Crystal; Space group; Functional; Result
fluorite-type lutetium dihydride; Fm-3m; vdW-DF-cx; lowest zone-center optical phonon frequency (negative if imaginary) 1017 1/cm
CdZn2Se2Te; P3m1; DFT-PBEsol; conduction-band effective mass 0.07 m_e